Simulation summary

Crystal; Symmetry; System; Theory; Remark; Result
SrNiTeO6; P312; (11-20) surface plane, film 10.0 angstroms in thickness; DFT (r2SCAN); doubtful: the cells may be in different spin or electronic states, so their differences needn't come from the stated change; surface energy γ 1.47 J m⁻²
BeCN2; I-42d; Sb at the Be position, 1 out of 12; hybrid DFT (HSE06); doubtful: it includes the strain energy of another functional's geometry; substitutional energy 5.70 eV
Mg3Y3AuAgCu; P3; neutral antisite Cu on the Mg sublattice, 27-site supercell; DFT (r2SCAN); -; "average displacement of first-nearest-neighbor atoms away from the defect site -0.072 Å; maximum host-atom displacement Δr_max 0.167 Å"
Ti2Al; P6_3/mmc; (10-10) surface plane, film 15.6 angstroms in thickness; DFT (r2SCAN); -; electronic density of states near the Fermi level (within about 0.2 eV) 1.285 states/eV per atom